Q: What does r²SCAN on r²SCAN+rVV10 geometries give for a surface O atom (bonded to Si, and to Ru of the adsorbate; accepting an H bond from O; 0.4 Å below the adsorbate-free surface's top heavy atom) beside the adsorbed product of the step O-Ru(C5H5)* + N2H4 → O-Ru(NHNH2)* + CpH (earlier: RuCp2 binds at O-H and loses Cp as CpH) on α-cristobalite SiO₂ (101) with silanol number αOH = 4.9 nm⁻² (single silanols) (surface coverage 0.61 nm⁻²) (remark: the product may have lower forms)?
A: The Bader charge of O (ground state) is -1.44 e and the Bader charge of O (with the core hole, counting its charge) is -0.85 e.